Simulation summary

C3H8ClNO4 in P2_1/c (at 3 GPa) was studied in SCAN+rVV10, where its calculated energy band gap equals 6.97 eV.
the copper vanadium oxide CuV2O6 in P-1 (-2% uniaxial strain along [001]) was studied in HISS, where its calculated energy band gap equals 4.36 eV.
Within DFT-HSE06, MgCd4Zn3S8 in P3m1 (-0.8% uniaxial strain along [0001]) is found to have a calculated energy band gap of 2.42 eV.
Within DFT-r2SCAN, the manganese fluoride MnF2 in I4/mmm is found to have a calculated energy band gap of 3.78 eV. Measurements on MnF2 (rutile, P42/mnm) find a band gap of 9.0 eV.
Sc4CoCu3 intermetallic in P4/mmm (-1.2% biaxial strain in the (001) plane) was studied in DFT-HSE06, where its calculated energy band gap equals 0.00 eV.
C28H16N2 in C2/c was studied in mTASK, where its calculated energy band gap equals 1.92 eV.
the calcium indium iodide CaInI3 in R3m was studied in vdW-DF3-opt1, where its calculated energy band gap equals 3.07 eV.
ReNb2S3Se3 in P3m1 was studied in r2SCAN-L, where its calculated energy band gap equals 0.00 eV.
Within HLE17, Na9NTe3 in Pm-3m is found to have a calculated energy band gap of 1.31 eV.
Within evGW0@r2SCAN, Co8P8Te5Se3 in P1 (-2% biaxial strain in the (001) plane) is found to have a calculated energy band gap of 1.20 eV.
Within DFT-PBEsol, the titanium tantalum chromium nitride TiTaCr2N4 in Pmm2 (at 4.5 GPa) is found to have a calculated energy band gap of 0.00 eV.
AuNi4Cu4In3 intermetallic in P3m1 (at 3 GPa) was studied in DFT-HSE06, where its calculated energy band gap equals 0.00 eV.